First-principles data

migration of the Al self-interstitial along the Σ5 (210)[001] STGB in CsCl-type RuAl by r2SCAN meta-GGA (remark: not checked against measurements; the defect's lowest form includes an antisite, and might come apart; a path might leave an antisite behind) => minimum migration barrier over directions, relative to the bulk value 0.63 eV, migration barrier in the easiest direction minus the bulk's, plus the segregation energy -2.64 eV